Compound	System	Method	Remark	Ionisation energy of the positively polarised face [eV]	Ionisation potential at the negatively polarised face [eV]	Electron affinity E_vac − E_C on the side with positive bound polarization charge [eV]	Electron affinity χ of the negatively poled surface [eV]	Computed VBM–CBM gap (counting any surface states) [eV]
unsupported (100) nanosheet comprising 8 cationic layers of orthorhombic Pca21-Hf₀.₅Zr₀.₅O₂	polar axis: c, cation order: alternating Hf/Zr planes, in-plane lattice: relaxed, areas: as cut, adsorbates: none, face labels: by as-cut polarization	one-shot HSE06 on r²SCAN+rVV10 orbitals and geometries	not checked against measurements; the film left that phase as it relaxed, and what it became depends on the search; the k-mesh can miss a band edge	9.12	9.12	3.40	3.39	5.7
unsupported (011) nanosheet comprising 3 cationic layers of orthorhombic Pca21-ZrO₂	polar c axis, bare surfaces, positive and negative faces defined by the polarization before relaxation	HSE06 on r²SCAN+rVV10 geometries	not checked against measurements; the film left that phase as it relaxed, and what it became depends on the search; the k-mesh can miss a band edge	6.87	8.31	1.81	3.25	5.1
unsupported (001) nanosheet comprising 6 cationic layers of orthorhombic Pca21-HfO₂	polar direction [001], HCl taken up on top and bottom (1 each per 26 Å² cell), faces identified by the polarization of the freshly cut slab	one-shot HSE06 on r²SCAN+rVV10 orbitals and geometries	not checked against measurements; the film left that phase as it relaxed, and what it became depends on the search; sensitive to the arrangement of H; the k-mesh can miss a band edge	8.63	8.06	3.26	2.68	5.4